DFT results

When an O atom (bonded to 3 Ga; to 1 In and 3 Ga without the defect; 2.92 Å from the defect) at an O vacancy (charge +2; the missing O was bonded to 2 In and 1 Ga; nearest metals In at 2.1 Å, In at 2.4 Å, Ga at 2.8 Å, Ga at 3.1 Å and Zn at 3.3 Å) in amorphous oxide with a metal composition of In:Ga:Zn = 2:3:1 is calculated with DFT-r2SCAN (remark: such values missed their lab check; a learned potential made the glass; includes a lasting rearrangement of the glass), the nuclear quadrupole coupling constant C_Q of ¹⁷O is 4.42 MHz and the electric-field-gradient (EFG) asymmetry η is 0.55.